[r²SCAN+rVV10] TiSi2(001) (Strukturbericht C54, clean surface), surface Si atom (bonded to Si and 4 Ti, and to Ga of the adsorbate; level with the adsorbate-free surface's top heavy atom) beside reacted GaCl3 (split into Ga (on Si) and 3 × Cl (on Ti)), at a coverage of 0.64/nm² (remark: the thin slab distorts; the surface is metastable, as it has a lower form; other products may be lower): bond length Si-Si = 2.52 Å, shortest bond length Si-Ti = 2.56 Å, longest bond length Si-Ti = 2.82 Å, bond length Si-Ga (to the adsorbate) = 2.66 Å